Calculated properties

* clean (100) surface of TiN, surface Ti atom (bonded to 5 N, and to Cl of the adsorbate; 0.1 Å below the adsorbate-free surface's top heavy atom; one of 5 alike) beside intact adsorbed Si2Cl6, coverage 0.86 per nm²: r2SCAN ΔSCF on r2SCAN+rVV10 geometries (remark: its lab check passed, but had no case like this; partly dissociated, with a bond stretched by over 18%; its calibration, in a metal, may not carry over) Ti 2p3/2 XPS peak position on a Fermi-referenced binding-energy scale calibrated with one measured line 454.96 eV